First-principles data

When a lithium-on-zinc substitution (Li(Zn)) in cubic ZnCd3Se4 (P-43m) (optimal growth conditions for forming the defect) is calculated with r2SCAN+rVV10 with HSE06 band edges, the formation energy with Fermi level in mid gap is 0.30 eV.
When Al on Hf's site next to Ca on Hf's site in monoclinic HfO2 (P21/c) is calculated with PBE0 (remark: the host may rearrange around Al_Hf–Ca_Hf(0); the host may rearrange around Al_Hf–Ca_Hf(-1)), the transition level above valence band (0/-1) is 1.06 eV.